First-principles data

crystal & space group & system & method & remark & result \\
\hline
gaseous ZnMe2(SMe2) & - & name: (dimethyl sulfide)dimethylzinc & ωB97M-V//ωB97X-D3(BJ) & not checked against measurements & vertical ionization energy 8.73 eV; adiabatic ionization energy 7.75 eV \\
pristine ($\bar{1}$11) facet of monoclinic-phase HfO$_{2}$ & - & ordered monolayer of the thiol C8H18S (R-SH → RS* + H*, R = octyl, H* on a surface anion), 4.58 molecules/nm², 2 per cell & rev-vdW-DF2 & this kind of calculation missed its lab check; protons moved, so the layer isn't quite the equation's product & monolayer thickness (from the uncoated surface's top atom to the molecules', not counting H) 9.3 Å \\
M-phase (P21/c) Hf$_{0.5}$Zr$_{0.5}$O$_{2}$ ($\bar{1}$11) film with 5 layers of metal ions and vacuum on both sides & - & alternating Hf/Zr layers, coverage of 4 HF per 44 Å² surface cell on each side & r²SCAN+rVV10 & not checked against measurements; sensitive to the arrangement of H; the k-mesh can miss a band edge & ionisation energy (face with the higher vacuum level) 6.86 eV; ionisation energy (face with the lower vacuum level) 6.76 eV; electron affinity (face with the higher vacuum level) 2.51 eV; electron affinity (face with the lower vacuum level) 2.41 eV; calculated band gap (counting any surface states) 4.35 eV \\
amorphous Ga-Zn oxide (Ga:Zn = 1:5) & - & O atom (bonded to 2 Ga and 2 Zn; 3.08 Å from the defect) at an O vacancy holding one H (charge +1; as H on metal; the missing O was bonded to 1 Ga and 3 Zn; nearest metals Zn at 1.5 Å, Zn at 2.1 Å, Zn at 2.1 Å, Ga at 2.4 Å and Zn at 3.4 Å) & r²SCAN & such values missed their lab check; a learned potential made the glass; the sign means little, as η is near 1 & quadrupole coupling C_Q of ¹⁷O -2.57 MHz; field-gradient asymmetry η 0.95 \\
gaseous GaH2(NH2) & - & name: amidodihydridogallium & binary-encounter-Bethe (BEB) theory on Hartree-Fock orbitals with an ωB97M-V threshold & not checked against measurements & total electron-impact ionization cross section at 70 eV 6.39 Å²; total electron-impact ionization cross section at 100 eV 6.25 Å²; total electron-impact ionization cross section at 200 eV 5.11 Å²; total electron-impact ionization cross section at 500 eV 3.19 Å²; total electron-impact ionization cross section at 1000 eV 2.02 Å² \\
Al & Fm$\bar{3}$m, no. 225 & N-O pair (interstitial N and interstitial O), 108-site supercell, pair separation 2.75 Å, 1 common host neighbor, N coordinated by 4 Al and O by 4 Al & r²SCAN & - & change in the relaxation volume on pairing -0.5 Å³; largest displacement of a host atom 0.22 Å; Bader charge of N -2.46 e; shortest N-Al distance 1.84 Å; Bader charge of O -1.85 e; shortest O-Al distance 1.85 Å \\
4H-SiC & P63mc & Pt on Si's site, on the hexagonal site of Si, net spin 1 μB at charge +1 and 2 μB at charge 0 & HSE & the spin is unsure; such values missed their lab check & relaxation energy (charge +1, from the geometry of charge 0) 0.28 eV; Huang Rhys factor (charge +1, from the geometry of charge 0) 4.7; effective phonon energy (charge +1, along the +1/0 configuration coordinate) 49 meV; relaxation energy (charge 0, from the geometry of charge +1) 0.30 eV; Huang Rhys factor (charge 0, from the geometry of charge +1) 4.8; effective phonon energy (charge 0, along the +1/0 configuration coordinate) 53 meV \\
H interstitial in amorphous In-Zn-O (In:Zn = 1:1) & - & mean across sites & r²SCAN & a learned potential made the glass; probably too shallow; leaves out levels buried in the valence band, so may be too shallow; some of its traps are shallow in r2SCAN, and may ionise in a larger cell & filled Kohn-Sham level of H relative to the conduction band minimum (charge -1) -0.64 eV \\
diamond cubic Si & - & Y substitutional, μ$_{tot}$(q = 0) = 1 μB, μ$_{tot}$(q = -1) = 0 μB & HISS & such barriers missed their lab check, and real ones can be far lower & Marcus capture barrier (hole capture at charge -1) 0.81 eV \\
borosilicate glass with four B to 15 Si (modelled as Si30B8O72) & - & reaction B-O + NH3 → B-NH2 + H-O of one molecule with one B-O bond, at one 1.36 Å bond picked as typical, with the attacked B bonded to 3 O, and the leaving O to 1 B and 1 Si at an angle of 125° to the bond & r²SCAN+rVV10 & the glass is a bond-switching model & zero-point correction to the energy of the molecule beside the bond before it reacts (relative to the free gas and the empty glass) 0.15 eV; zero-point correction to the transition-state energy (relative to the free gas and the empty glass) -0.01 eV; zero-point correction to the reaction energy (from the free gas and the empty glass) 0.06 eV \\
CH$_{3}$C(CH$_{2}$)NC(CH$_{2}$)N(a) → CH$_{3}$CCH$_{2}$(a) + CH$_{2}$C(N)N(a), NiSi(111), Ni/Si termination & - & - & harmonic transition-state theory on optB88-vdW//rev-vdW-DF2 & the same calculation in rev-vdW-DF2 missed its lab check on barriers & log10 of the forward rate constant in s⁻¹ (200 °C) 0.8; log10 of the forward rate constant in s⁻¹ (300 °C) 3.1; log10 of the forward rate constant in s⁻¹ (400 °C) 4.7; log10 of the backward rate constant in s⁻¹ (300 °C, per site at unit coverages) -4.3 \\
α-cristobalite SiO2(101) with 4.9 single silanols per nm² & - & Cl atom (in Cl3HfMgO; bonded to Hf) of the adsorbed product of the step Mg-O-H* + HfCl4 → Mg-O-HfCl3* + HCl (earlier: MgCp2 binds at O-H and loses Cp as CpH, then H2O replaces the grafted group's Cp with OH, releasing CpH), coverage 0.61 per nm² & PBEsol ΔSCF on r²SCAN+rVV10 geometries & its lab check passed, but had no case like this; the product may have lower forms & core-level Cl 2p3/2 binding energy (from the vacuum level of the adsorbate-free surface, calibrated to one measured line) 204.87 eV \\
a 5-layer stack of BN in Ab Bc Ab Ba Ab stacking & - & sites lettered from the bottom, anions in capitals & r²SCAN+rVV10 & not checked against measurements & conduction band minimum relative to the vacuum above (at M) -1.203 eV; share of the conduction band minimum on layer 1 from the bottom 3 %; share of the conduction band minimum on layer 2 from the bottom 27 %; share of the conduction band minimum on layer 3 from the bottom 34 %; share of the conduction band minimum on layer 4 from the bottom 29 %; share of the conduction band minimum on layer 5 from the bottom 8 % \\
SiF2I2 adsorbed on Co/Si-terminated CoSi(100) & - & - & RPBE//rev-vdW-DF2 & the same calculation in rev-vdW-DF2 missed its lab check & adsorption energy (negative if bound) -0.16 eV; formation energy (against HF(g), SiH4(g), HI(g) and H2(g)) -3.53 eV \\
rhombohedral LaAlO$_{3}$ & R$\bar{3}$c, no. 167 & La vacancy defect, defect charge of -3 & r²SCAN & such values missed their lab check & initial-state O 1s binding-energy shift from the perfect crystal (mean over 3 atoms 2.7 Å from the defect's centre) -0.69 eV; initial-state O 1s binding-energy shift from the perfect crystal (mean over 6 atoms 2.8 Å from the defect's centre) -0.53 eV; initial-state O 1s binding-energy shift from the perfect crystal (mean over 3 atoms 2.9 Å from the defect's centre) -0.41 eV \\
gas-phase reaction WF4Cl2 → WF4Cl + Cl & - & - & ωB97M-V//PBE0-D3(BJ) & - & bond dissociation enthalpy at 298 K 269.5 kJ/mol; Gibbs energy of reaction at 298 K and 1 bar 222 kJ/mol; Gibbs energy of reaction at 500 K and 1 bar 190 kJ/mol; Gibbs energy of reaction at 700 K and 1 bar 158 kJ/mol \\